Simulation summary

[r²SCAN] TiNb2Rh9 in P4/mmm: reflectivity at 450 nm = 68 %, reflectivity at 550 nm = 63 %, reflectivity at 633 nm = 65 %, reflectivity at 650 nm = 66 %
[r²SCAN] rhombohedral Zr2PdZn16 in R3m: reflectivity at 450 nm = 50 %, reflectivity at 550 nm = 49 %, reflectivity at 633 nm = 53 %, reflectivity at 650 nm = 54 %